Computed values

PBE0-D3(BJ) gives the gas-phase reaction GaBr3(AsH3) → GaBr3 + AsH3 a Ga-As internuclear distance to the outgoing ligand in the undissociated reactant of 2.591 Å, a total Wiberg-Mayer bond order to the dissociating ligand of 0.53, a relaxed force constant of the dissociating bond of 53 N/m, a net charge on the dissociating ligand in the undissociated reactant from Bader analysis of 0.20 e and an unrelaxed electronic dissociation energy of 89 kJ mol⁻¹.